Computed values

| Formula | Symmetry | Functional | Remark | Total magnetic moment per atom [μB/atom] |
|---|---|---|---|---|
| TiCl2 | Fd-3m | r2SCAN+U+rVV10 | - | 0.00 |
| tetragonal TiI2F2 | No. 139 | r2SCAN+rVV10 | - | 0.00 |
| rhombohedral CuAgC6I2 | No. 160 | r2SCAN+rVV10 | - | 0.00 |
| Ba9Dy4Ga2O18 | P-3c1 | HSE06 | 4f moments left out | 0.00 |